When an isolated Al adatom on Mo(110) under 1.5% biaxial compressive strain is calculated with r2SCAN+rVV10, the distance to the nearest Mo atom (at the easiest hop's saddle) is 2.54 Å, the height above the clean surface's outermost atom (at the easiest hop's saddle) is 2.06 Å, the Bader charge (at the easiest hop's saddle) is 0.60 e and the magnitude of its Hirshfeld spin moment (at the easiest hop's saddle) is 0.00 μB.